Computed values

## P63/mmc Mg(0001)/F-43m ScPtSb(100) stack, coincidence cell 3
r2SCAN+rVV10 with HSE06 band edges results
remark: this method failed a lab check: a barrier's change between two metals on one substrate
Schottky barrier height for electrons: 0.834 eV
Schottky barrier height for holes: -0.0569 eV

## Pm-3m TiRe(100) on an I-4 ZnIn2Te4(001) substrate, coincidence cell 2
r2SCAN+rVV10 results
remark: this method failed a lab check: work of separation
ideal work of separation: 2.77 J m-2

## F-43m ZnS(110)/Ibam SiSe2(110)
r2SCAN+rVV10 with HSE06 band edges results
Ev(ZnS) - Ev(SiSe2): -0.0171 eV
Ec(ZnS) - Ec(SiSe2): 0.730 eV

## P-3m1 HfS2(0001)/F-43m ZnS(111)A
r2SCAN+rVV10 with HSE06 band edges results
Ev(HfS2) - Ev(ZnS): -1.45 eV
Ec(HfS2) - Ec(ZnS): -3.01 eV

## P63/mmc Re(10-10) on a Fm-3m Cu(100) substrate, coincidence cell 4
r2SCAN+rVV10 results
ideal work of separation: 3.92 J m-2
minimum atom–atom distance between film and substrate: 2.44 Å
contact potential: 0.227 eV

## I4/mmm Ca4As2O(001) on Pnma GeS(100)
r2SCAN+rVV10 results
ideal work of separation: 0.802 J m-2
minimum atom–atom distance between film and substrate: 2.70 Å
potential step due to the interface dipole: -1.03 eV

## R-3c LaAlO3(10-14) on Pnma LaRhO3(100)
r2SCAN+rVV10 results
ideal work of separation: 3.78 J m-2
minimum atom–atom distance between film and substrate: 1.91 Å
potential step due to the interface dipole: -0.0117 eV

## Fm-3m Li2Te(111) on Fd-3m Ge(111)
r2SCAN+rVV10 results
ideal work of separation: 0.558 J m-2
minimum atom–atom distance between film and substrate: 2.59 Å
potential step due to the interface dipole: -1.58 eV

## Pbam Ru5Si3(010)/I-42d MgSiAs2(110) stack
r2SCAN+rVV10 with HSE06 band edges results
remark: this method failed a lab check: a barrier's change between two metals on one substrate
Schottky barrier height for electrons: 0.719 eV
Schottky barrier height for holes: 1.04 eV

## Cmcm Pd3Te2(010) on I4/mmm Sr3Ti2O7(001)
r2SCAN+rVV10 results
remark: this method failed a lab check: work of separation
ideal work of separation: 1.09 J m-2

## Pm-3m PrMg(110) on a R3c BiFeO3(11-20) substrate
r2SCAN+rVV10 results
remark: this method failed a lab check: work of separation
ideal work of separation: 3.49 J m-2

## I4/mmm Sr2TiO4(001) on an I-43m Li3NbO4(100) substrate
r2SCAN+rVV10 results
ideal work of separation: 1.01 J m-2
minimum atom–atom distance between film and substrate: 2.06 Å
potential step due to the interface dipole: -2.10 eV

## GaSb/In0.625Al0.125Ga0.25As0.6875Sb0.3125 on a (001) GaSb substrate
HSE06 + spin-orbit coupling results
Ec(In0.625Al0.125Ga0.25As0.6875Sb0.3125) - Ec(GaSb): -0.567 eV
Ev(GaSb) - Ev(In0.625Al0.125Ga0.25As0.6875Sb0.3125): 0.347 eV
calculated Eg(GaSb): 0.589 eV
calculated Eg(In0.625Al0.125Ga0.25As0.6875Sb0.3125): 0.369 eV

## vertical MoSe2/PtSTe heterostructure of monolayers
r2SCAN+rVV10 with HSE06 band edges results
Ec(MoSe2) - Ec(PtSTe): -0.0318 eV

## P6/mmm YB2(10-11)/Fm-3m PbSe(100) stack
r2SCAN+rVV10 with HSE06 band edges results
remark: this method failed a lab check: a barrier's change between two metals on one substrate
Schottky barrier height for holes: 0.670 eV

## P63/mmc PtSn(10-10) on a Fm-3m ZrC(100) substrate
r2SCAN+rVV10 results
ideal work of separation: 1.72 J m-2
minimum atom–atom distance between film and substrate: 2.03 Å
contact potential: 0.431 eV